First-principles data

When the etch step (*NH)(*O)SiF2 + HCl(g) → (*NH)SiClF2 + *OH (HCl breaking the Si-O back bond; once the site has reacted with 1 HF) on a-Si<sub>2</sub>N<sub>2</sub>O slab carrying 1.7 NH<sub>2</sub>, 3.4 OH and 3.4 NH per nm² of surface (the Si atom with initial neighbours F 1.58 Å, F 1.60 Å, O 1.62 Å, N 1.68 Å, cleaving its 1.62 Å bond, 1.18 nm² slab cell) is calculated with rev-vdW-DF2//r²SCAN+rVV10 (remark: r2SCAN+rVV10 missed its lab check on barriers; a higher saddle may lie on the way; a proton is already shared or passed in the adsorbed state; its edge-sharing tetrahedra may be unusually reactive; one patch of a glass that a learned potential made; one site of one small amorphous model; the saddle covers only a later part of the step; the surface is metastable, as it has a lower form), the energy barrier from the adsorbed reactants to the transition state is 1.79 eV.
When layered hexagonal GaN doped with 8.33 cat% In, held flat (in-plane lattice fixed to that of wurtzite (0001) at -3% biaxial strain, one Ga<sub>44</sub>In<sub>4</sub>N<sub>48</sub> special quasirandom structure) is calculated with HSE06 on r²SCAN+rVV10 geometries (remark: this method missed its lab check), the theoretical band gap (counting any defect levels) is 2.40 eV.
When polar orthorhombic (Pca21) HfO2 with Al on 6.25% of the cation sites and H on 3.12% of the anion sites (stress-free, one quasi-random Hf30Al2O62H2 cell, uniform polarization reversal with oxygen crossing the cation planes, through Pbcm) is calculated with r²SCAN (remark: not checked against measurements), the polarization reversal barrier is 184.5 meV per formula unit, the relative energy of the reversed state (initial state = 0, dopants not redistributed) is 34.7 meV per formula unit and the ferroelectric polarization P<sub>s</sub> along c, half of the total reversal 2P_s is 76.0 μC/cm2.
We ran LAK on r²SCAN geometries on a Zn atom (bonded to 4 O; 3.34 Å from the defect) at an O vacancy holding one H (charge -1; as H on metal; the missing O was bonded to 2 Ga and 1 Zn; nearest metals Ga at 1.8 Å, Ga at 1.9 Å, Ga at 3.1 Å, Ga at 3.1 Å and Zn at 3.3 Å) in gallium zinc oxide (amorphous, 2 Ga per 1 Zn) (remark: such values missed their lab check; a learned potential made the glass; metals trap two of the electrons) and found that its C_Q(⁶⁷Zn) is 13.3 MHz.